Formula & Symmetry & Case & Theory & Remark & Result \\
\hline
B2 PdBe & Pm-3m, No. 221 & r2SCAN lattice parameters and atomic positions & PBEsol + Boltzmann transport with a constant mean free path & the same calculation in r2SCAN missed its lab check; the lattice has imaginary phonons at 295 K in one or more functionals; the mean Hall coefficient's sign depends on the scattering that is assumed & ordinary weak-field Hall coefficient at 295 K (negative if electron-like) -0.767 ×10⁻¹⁰ m³/C \\
diamond-cubic Ge & - & interstitial silver atom & r²SCAN with HSE06 band edges + a hydrogenic model with r²SCAN's band mass & an unsure finite-size correction; a lower state may be missing; spin-orbit coupling matters here, and is left out; too shallow, from the light mass at Γ; less sure for a partly filled d or f shell; this method missed its lab check & transition level above valence band (+1/0) 0.76 eV; transition level below conduction band (+1/0) 0.00 eV \\
transition state of the gas-phase oxygen transfer Rh(acac) + N2O → RhO(acac) + N2 & - & triplet path; acac: acetylacetonate & ωB97X-D3(BJ) & - & N-O distance (breaking bond) 1.24 Å; N-O Mayer bond order (breaking bond) 1.51; Rh-O distance (forming bond) 3.01 Å; Rh-O Mayer bond order (forming bond) 0.11 \\
amorphous In-Zn-O with In:Zn = 5:1 & - & O vacancy (charge +1; the missing O was bonded to 3 In; nearest metals In at 2.1 Å, In at 2.5 Å, In at 2.6 Å, In at 3.1 Å and In at 3.3 Å) & LAK on r²SCAN geometries & not checked against measurements; a learned potential made the glass; it may ionize in a larger cell; this form is never the stable one in HSE06 & standard deviation of the whole ESR pattern from In, Ga and H hyperfine splittings 382.0 mT; standard deviation of the whole ESR pattern from In, Ga and H hyperfine splittings (without the nucleus that adds most) 36.6 mT; participation ratio of the spin (as a share of a cell of about 170 atoms) 0.051 \\
amorphous In-Ga-Zn-O (In:Ga:Zn = 1:1:4) & - & O atom (neighbours Zn at 1.97 Å (which has 4 O), Ga at 1.98 Å (5 O), Zn at 2.01 Å (4 O), Zn at 2.05 Å (4 O)), non-defective cell, melt-quench realization 2, spectrum broadened by 1 eV, photon energies calibrated using the experimental ZnO peak & LAK with a full core hole on r²SCAN geometries & such values missed their lab check; a learned potential made the glass & onset of the O K-edge absorption (where the cross-section reaches 0.25 Mb) 532.12 eV; centroid of the O K-edge absorption (over 528 to 548 eV) 538.70 eV; peak energy of the O K-edge absorption (1st of 3 peaks) 534.5 eV; peak energy of the O K-edge absorption (2nd of 3 peaks) 537.8 eV; peak energy of the O K-edge absorption (3rd of 3 peaks) 540.2 eV \\
gas-phase reaction SiH2(NEt2)2 + H2O → SiH(NEt2)2(OH) + H2 & - & - & CCSD(T)//PBE0-D3(BJ) & - & reaction enthalpy at 298 K -103.6 kJ/mol \\
bare W(110) & - & tricarbonyl(cycloheptatriene)molybdenum adsorbed on a full inhibitor layer of bis(dimethylamino)dimethylsilane (bound by SiMe2(NMe2)2 → SiC4H12N* + C2H6N*; 1.3 per nm²), 1.48 nm² cell, gas at 10 Pa & transition-state theory on rev-vdW-DF2//r²SCAN+rVV10 & not checked against measurements; it binds more strongly between the inhibitors; with estimated vibrations & log10 of the equilibrium fractional coverage by the intact molecule, ignoring reactions (250 °C) -10.0 \\
amorphous In-Zn-O with In:Zn = 1:3 & - & metal with a share of the trapped electrons at an O vacancy (charge 0) & HSE06 ΔSCF on r²SCAN geometries & not checked against measurements; a learned potential made the glass; most sites may ionize in a larger cell; some sites include a lasting rearrangement of the glass & core-level In 3d binding-energy shift (relative to its element's mean in the defect-free film, mean over 14 sites where that is In) -0.41 eV; core-level In 3d binding-energy shift (relative to its element's mean in the defect-free film, lowest of 14 sites where that is In) -0.70 eV; core-level In 3d binding-energy shift (relative to its element's mean in the defect-free film, highest of 14 sites where that is In) 0.10 eV; scatter (1σ) of the core-level In 3d binding-energy shift (over 14 sites where that is In) 0.25 eV; core-level In 3d binding-energy shift (relative to its element's mean in the defect-free film, mean over the 10 sites where it's bonded to 4 O) -0.35 eV; core-level In 3d binding-energy shift (relative to its element's mean in the defect-free film, mean over the 3 sites where it's bonded to 5 O) -0.60 eV \\
the gas-phase dissociative ionization e⁻ + InCl2(OMe) → InCl2 + OCH3⁺ (rearranged) + 2 e⁻ & - & - & CCSD(T)//ωB97X-D3(BJ) & not checked against measurements & thermochemical threshold energy at 0 K 10.13 eV \\
gaseous SiHF2I⁻ & - & doublet, anion of: difluoroiodosilane & ωB97X-D3(BJ) & - & largest F-Si-H angle 105 degrees; smallest F-Si-I angle 94 degrees; largest F-Si-I angle 160 degrees; H-Si-I angle 93 degrees \\
amorphous In-Ga-Zn-O (In:Ga:Zn = 3:1:2) & - & Zn atom (bonded to 4 O at 1.92 to 1.99 Å), no defects, quench #7 & HSE06 on r²SCAN geometries & such values missed their lab check; a learned potential made the glass & quadrupole coupling C_Q of ⁶⁷Zn 9.4 MHz \\
hydrolytic Si–F scission in Si(OH)F2-F by H3O⁺ under acidic aqueous conditions & - & microsolvated by 3 extra waters, 1 mol/L etchant, associative route & PBE0-D3(BJ)/SMD//B3LYP-D4 & this method missed its lab check; probably too high, as the hydronium must stay beside the bond & Gibbs energy barrier at 25 °C (largest rise from the reactants or any minimum reached first) 75.8 kJ/mol; log10 of the Eyring rate per bond in s⁻¹ (25 °C, 1 mol/L of etchant) -0.5 \\
aqueous cleavage of the Si-O bond of Si(OH)2-O in the ring Si(OH)2O(Si(OH)2O)3 (a cluster model of SiO2) by HF2⁻ & - & microsolvated by 3 extra waters, 1 mol/L etchant, associative route & ωB97M-V/SMD//B3LYP-D4 & this method missed its lab check; the change with temperature is unreliable & Gibbs energy barrier at 80 °C (largest rise from the reactants or any minimum reached first) 46.9 kJ/mol; log10 of the Eyring rate per bond in s⁻¹ (80 °C, 1 mol/L of etchant) 5.9 \\
Y-substituted wurtzite Al0.67Sc0.33N (16.7% cation-site substitution) & - & film orientation (0001), +2% biaxial strain, Al24Sc16Y8N48 simulation cell, one quasi-random structure & r²SCAN+rVV10 & this method missed its lab check & electromechanical coupling kt² 34.3 % \\
MoIr3 & P63/mmc & (0001) top surface, current along [11-20], single crystal with fully diffuse surfaces & r²SCAN + a Boltzmann size-effect model & not checked against measurements; its bulk resistivity comes from a calculation that missed its lab check & square-wire resistivity at 295 K (5 nm wide) 31.3 μΩ cm; square-wire resistivity at 295 K (10 nm wide) 23.1 μΩ cm; square-wire resistivity at 295 K (20 nm wide) 18.9 μΩ cm \\
amorphous In-Ga-Zn-O (In:Ga:Zn = 5:1:6) & - & In atom (with a share of the trapped electrons; neighbours O at 2.09, 2.25 and 2.32 Å; H at 2.21 Å; nearest metal In at 2.88 Å; 1.92 Å from the defect) at an O vacancy holding one H (charge -1; as H on metal; the missing O was bonded to 3 In; nearest metals In at 1.9 Å, In at 2.2 Å, In at 2.4 Å, In at 2.5 Å and Ga at 3.6 Å) & LAK ΔSCF on r²SCAN geometries & not checked against measurements; a learned potential made the glass; it may ionize in a larger cell; metals trap two of the electrons, and in HSE06 such forms are almost never as stable as charge +1; includes a lasting rearrangement of the glass; without the cell's charged background, about 0.2 eV higher per unit of positive charge & core-level In 3d binding-energy shift (relative to its element's mean in the defect-free film) -0.11 eV \\